Calculated properties

Formula  Space group  System  Functional  Remark  Calculated energy gap between the highest occupied and lowest unoccupied states at 17.5% shear strain (vanishing if the guest species supplies carriers) [eV]  Calculated energy gap between the highest occupied and lowest unoccupied states at 21% shear strain (vanishing if the guest species supplies carriers) [eV]  Calculated energy gap between the highest occupied and lowest unoccupied states at 24.5% shear strain (vanishing if the guest species supplies carriers) [eV]  Calculated energy gap between the highest occupied and lowest unoccupied states at 28% shear strain (vanishing if the guest species supplies carriers) [eV]  Calculated energy gap between the highest occupied and lowest unoccupied states at 31.5% shear strain (vanishing if the guest species supplies carriers) [eV]  Calculated energy gap between the highest occupied and lowest unoccupied states at 35% shear strain (vanishing if the guest species supplies carriers) [eV]
silicon  Fd-3m, cubic  ordered alloy with Pb substituting for 1 of 16 Si atoms, neutral Si15Pb cell of symmetry F-43m, in shear on (111) along [11-2], other stresses relaxed  r²SCAN  on a k-mesh that may miss the band edges  0.00  0.00  0.00  0.00  0.00  0.00